Calculated properties

Compound  Symmetry  Theory  Remark  Energy released on reaction with solid S (RPA) [eV per S atom]
Cu₂YP₂  P-3m1  the RPA on a reaction (on r²SCAN's orbitals, with some energies from r²SCAN)  with the correction of another form of a product  1.73